Calculated properties

[r2SCAN-L] Nb2AgF12 (P-1), sheet, 1 layer: density of states within about 0.2 eV of the Fermi level = 0.376 states/eV per atom